First-principles data

Crystal  Symmetry  Functional  Result
ScAlP$_{2}$  I4$_{1}$/amd, No. 141  r2SCAN+rVV10  density 3.16 g/cm³; energy above competing phases 258 meV/atom; cohesive energy 4.72 eV/atom; states at Fermi level 0.06 per eV per atom
ScHgAl  F$\bar{4}$3m, No. 216  SCAN  density 6.99 g/cm³